Crystal  Method  Remark  Ea relative to separately adsorbed reactants [eV]
the reaction CHCHCCCHCHCC* + O* → CCHCCCHCHCC* + OH* on Rh(100)  rev-vdW-DF2  this method missed its lab check  1.26
the reaction Mo(C6H6)2* + O* → Mo(cyclo[CCHCHCHCHCH])(C6H6)* + OH* on Mo(321)  optB88-vdW//rev-vdW-DF2  the same calculation in rev-vdW-DF2 missed its lab check; an adsorbate's ring lies on the surface, and has nearly left its metal; the barrier may be far too high, as the path may not begin at the reactant's lowest pose  1.69